silanol-terminated SiO2(101) in the α-cristobalite structure, αOH = 4.9 OH/nm² (single silanols only), reaction O-Hf(C5H5)(NMe2)2* + NH3 → O-Hf(NH2)(NMe2)2* + CpH (co-reactant's ligand exchange; following O-H* + HfCp(NMe2)3 → O-Hf(C5H5)(NMe2)2* + HNMe2; the grafted Hf is bonded to one O of the surface), surface cell area 1.63 nm² / r²SCAN+rVV10 (remark: not checked against measurements) / E_ads before reaction (negative = bound): -0.74 eV / reaction energy from separated reactants to separated products: 0.97 eV / best-site reaction energy including product desorption, from separated reactants to separated products (best of the sites found): 0.78 eV / product-complex energy relative to the separated reactants (products adsorbed, not yet desorbed): 0.45 eV / desorption energy of the gas-phase product: 0.53 eV
Si(100)-(2×1), with one Cl on each dimer atom, etch step (*Si)2SiCl2 + HF(g) → (*Si)SiCl2F + *SiH (HF breaking the Si-Si back bond; once the site has reacted with 1 Cl2), 1.18 nm² cell / rev-vdW-DF2//r²SCAN+rVV10 (remark: not checked against measurements; includes the strain of a crowded layer) / adsorption energy E_ads before reaction (negative = exothermic): -0.15 eV / energy of the product state with respect to the non-interacting reactants: -1.58 eV / ΔEr for the best of the sites examined (separated reactants to product): -1.75 eV
bare amorphous HfO2, ligand transfer O* + SO2Cl2 → O-SO2Cl* + Cl*, which hands Cl to a top Hf atom (originally bonded to 5 O), 1.19 nm² cell / ωB97M-V//r²SCAN+rVV10 (remark: not checked against measurements; one patch of a glass that a learned potential made) / E_ads before reaction (negative = bound): -1.13 eV / reaction energy ΔEr from the isolated reactants to the product: -3.35 eV / E_rxn at the lowest-energy site found, separated reactants → product: -4.22 eV
Si0.5Ge0.5(100)-(2×1), with one F on each dimer atom, etch step F2(g) → F (on a further Ge) + F (on its neighbour Ge and a further Ge), with the surface's Ge-Ge parted (the first reaction of F2 near the Si-Ge back bond of (*Ge)(*Si)SiF2; once the site has reacted with 1 F2), at a site where one Si atom starts bonded to F at 1.59, F at 1.59, Si at 2.34, Ge at 2.38 Å, 1.22 nm² cell / HSE06-D3(BJ)//r²SCAN+rVV10 (remark: not checked against measurements; one random arrangement of the alloy) / E_ads before reaction (negative = bound): -0.03 eV / reaction energy ΔEr from the isolated reactants to the product: -4.34 eV
Cl-covered Ge(001)-2×1, reaction GeH4(g) + Cl* → H* + GeH3Cl(g) (exchange with a surface group; the two bonds swap partners) at a surface Ge atom, 2.56 nm² cell / rev-vdW-DF2//r²SCAN+rVV10 (remark: not checked against measurements) / E_ads before reaction (negative = bound): -0.11 eV / reaction energy from separated reactants to separated products: 0.06 eV / product-complex energy relative to the separated reactants (products adsorbed, not yet desorbed): -0.11 eV / desorption energy of the gas-phase product: 0.17 eV
4H-SiC (000-1) surface with all dangling bonds capped by H, reaction AlCH3(g) + H* → AlH(CH3)* (insertion in a surface bond) at a surface C atom, surface cell area 0.98 nm² / HSE06-D3(BJ)//r²SCAN+rVV10 (remark: not checked against measurements) / E_ads before reaction (negative = bound): -0.44 eV / overall reaction energy, from the separated reactants to the product: -1.87 eV